Computed values

Compound & System & Theory & Remark & Mg-Ga bond length of the newly formed bond in the product [Å] & C-N bond length of the newly formed bond in the product [Å] \\
\hline
clean GaN(11$\bar{2}$0) surface & reaction Mg(C5H5)2(g) → MgC5H5* + C5H5* (dissociative adsorption; MgC5H5 goes to the Ga atom and C5H5 to the N atom) at two top atoms that surface each other across a trough (bare Ga and bare N), 1.14 nm² simulation cell & r²SCAN+rVV10 & one fragment hasn't reached its own site & 2.99 & 1.51 \\